Formula  Symmetry  System  Theory  Remark  Result
Sr3CdIrO6  R-3c  -  DFT-r2SCAN  doubtful  density of states within about 0.4 eV of the Fermi level 0.295 states/eV per atom; spin polarisation near the Fermi level -71.06 %
TiCo  Pm-3m  titanium-site zirconium, 1 of 16 replaced  DFT-PBEsol  -  density of states within about 0.4 eV of the Fermi level 1.069 states/eV per atom; spin polarisation near the Fermi level 12.47 %; net spin moment of the cell 10.49 μB; largest spin moment on one atom 0.687 μB
HfZr2Ti3N6  P3m1  -  DFT-r2SCAN  -  density of states within about 0.4 eV of the Fermi level 0.368 states/eV per atom
TaNb4N5  P-6m2  neutral Ta-on-Nb antisite (site 1 of 2), 40-atom cell  DFT-PBEsol  -  density of states within about 0.4 eV of the Fermi level 0.116 states/eV per atom